DFT results

compound, space group, case, functional, remark, result
vanadium carbide (VC), "Fm-3m, #225", "O_i center, most stable configuration, O on the site of a displaced C atom, 6 V and 1 C neighboring O, host C left off lattice positions, O from H2O with H2 evolution", RPBE on rescaled r2SCAN geometries, "not checked against measurements; run without spin, though r2SCAN would give the crystal moments", solution energy without ZPE correction 2.92 eV; E_sol incl. r2SCAN ZPE 2.69 eV
amorphous In-Ga-Zn oxide (In:Ga:Zn = 3:1:1), -, "O atom (neighbours Ga at 2.08 Å (which has 4 O), In at 2.09 Å (5 O), In at 2.19 Å (6 O), In at 2.31 Å (6 O); 2.68 Å from the defect) at an O vacancy holding one H (charge +1; as H on metal; the missing O was bonded to 2 In and 1 Ga; nearest metals Ga at 1.8 Å, In at 2.1 Å, In at 2.6 Å, In at 3.2 Å and In at 3.7 Å)", LAK ΔSCF on r2SCAN geometries, "not checked against measurements; a learned potential made the glass; without the cell's charged background, about 0.2 eV higher per unit of positive charge", ΔBE(O 1s) relative to the O mean in the defect-free film 0.22 eV
gallium nitride (GaN), "F-43m, #216", fully relaxed (111)[11-2] shear deformation, DFT-r2SCAN, -, strain perpendicular to the slip plane at a shear strain of 1.4% 0.0 %; strain perpendicular to the slip plane at a shear strain of 3.5% 0.0 %; strain perpendicular to the slip plane at a shear strain of 7% 0.0 %; strain perpendicular to the slip plane at a shear strain of 10.5% -0.1 %; strain perpendicular to the slip plane at a shear strain of 14% -0.2 %; strain perpendicular to the slip plane at a shear strain of 17.5% -0.4 %
amorphous InGaZn4O7 with an amorphous Al2O3 overlayer, -, O atom (bonded to 3 Al at 1.73 to 2.00 Å; 2.4 Å from the defect's centre; 2.1 Å into the amorphous Al2O3 from the interface) at Zn on Al's site (charge -1; 0.2 Å into the amorphous InGaZn4O7 from the interface) in a stack, DFT-HSE06, one small model of the interface, ground-state intrinsic atomic orbital (IAO) charge on the oxygen atom -0.95 e
the reaction Ru(PhEt)(chd)* → Ru(cyclo[CH2CHCHCHCHCH])(PhEt)* + H* on Ru(10-15) precovered with 5.9 CO per nm², -, "1.69 nm² cell, PhEt: ethylbenzene, chd: 1,3-cyclohexadiene", harmonic transition-state theory on r2SCAN+rVV10//rev-vdW-DF2, "the same calculation in rev-vdW-DF2 missed its lab check on clean surfaces' barriers; a bond is so stretched that an adsorbate may be little more than its pieces; an adsorbate's ring lies on the surface, and has nearly left its metal; may be too fast, as any rise to the separated fragments isn't counted", "200 °C forward rate constant, log10(k/s⁻¹) 9.5; 300 °C forward rate constant, log10(k/s⁻¹) 10.0; 400 °C forward rate constant, log10(k/s⁻¹) 10.4"
β-Ga2O3, C2/m, "F on O's site next to Ti on Ga's site, charge +1, spin 1/2, on the O site with 3 Ga at a mean 1.91 Å and the Ga site with 6 O at a mean 2.00 Å, about C1 symmetry, nucleus: Ga with 5 O at 1.91 to 2.00 Å, 3.25 Å from the atom with the most spin", r2SCAN on HSE06 geometries, the isotropic part lacks core polarization; in a test radical the isotropic part was over 25% off the all-electron value, ⁶⁹Ga isotropic hyperfine coupling 67.8 MHz; ⁶⁹Ga anisotropic hyperfine parameter b (A∥ = a + 2b) 0.95 MHz
cubic yttrium oxide, -, "Hf_Y-O_i, charge 0, spin 1/2, on the Y site with 6 O at a mean 2.28 Å, about C1 symmetry, nucleus: O with 1 O at 2.16 Å, 1 Hf at 2.18 Å and 3 Y at 2.27 to 2.49 Å, 2.16 Å from the atom with the most spin", DFT-HSE06, this charge is never the stable one, isotropic hyperfine parameter a for ¹⁷O -71.4 MHz; anisotropic ¹⁷O hyperfine coupling constant b (A∥ = a + 2b) -56.2 MHz; e²qQ/h for ¹⁷O -5.04 MHz; η_Q 0.49; net spin within the atom's Voronoi cell 0.348 electrons; PAW-sphere s spin population of the atom 0.011 electrons
3C-silicon carbide, "F-43m, #216", "B_Si-B_Si, 3C polytype, charge -1, spin 1/2, about Cs symmetry, nucleus: Si with 4 C at 1.87 to 1.90 Å, 1.87 Å from the atom with the most spin, mean of 2 alike", r2SCAN on HSE06 geometries, -, net spin within the atom's Voronoi cell 0.008 electrons
an As dangling bond (backed by two Ga and one As) with added NH2 near the interface of Al2O3 on As-terminated GaAs(001), -, "1.2 Å into the GaAs from interface 2, the lower As-terminated (001) face of GaAs against Al2O3", DFT-r2SCAN, one site in one model; one charge is only metastable; a lower structure may be missing; the passivant also bonds to other atoms; the same calculation in HSE06 missed its lab check, 0/-1 trap level above the GaAs valence band edge 0.95 eV; -1/-2 trap level above the GaAs valence band edge 1.09 eV
rutile titanium dioxide, -, "Hg_Ti center, defect charge -1, electron spin 1/2, point symmetry close to C_i", DD-PBE0 on HSE06 geometries, this charge is never the stable one, total spin-up minus spin-down population of the Hg atoms 0.24 electrons; total spin-up minus spin-down population of the O atoms 0.75 electrons; total spin-up minus spin-down population of the Ti atoms 0.01 electrons
monoclinic zirconia, -, "Ca_Zr-Ti_Zr, charge -1, spin 1/2, about C1 symmetry, nucleus: Zr with 7 O at 2.05 to 2.22 Å, 2.2 Å from the atom with the most spin", DFT-HSE06, this charge is never the stable one; the isotropic part is numerically unsure by about 3 MHz; the isotropic part lacks core polarization, zirconium-91 principal hyperfine coupling (smallest in magnitude) 6.46 MHz; zirconium-91 principal hyperfine coupling (intermediate in magnitude) 6.60 MHz; ⁹¹Zr hyperfine interaction tensor eigenvalue of greatest magnitude 7.62 MHz
amorphous Ga-Zn oxide (Ga:Zn = 1:5), -, "Zn atom (bonded to 4 O; to 3 O without the defect; 2.50 Å from the defect) at interstitial H (charge -1; as a hydroxyl; nearest metals Zn at 2.5 Å, Zn at 2.5 Å, Zn at 2.6 Å, Zn at 2.6 Å and Zn at 2.9 Å)", DFT-r2SCAN, "such values missed their lab check; a learned potential made the glass; it may ionize in a larger cell; metals trap two of the electrons, and in HSE06 such forms are almost never as stable as charge +1; includes a lasting rearrangement of the glass", ⁶⁷Zn quadrupolar coupling constant C_Q 19.5 MHz; asymmetry parameter η of the electric field gradient tensor 0.54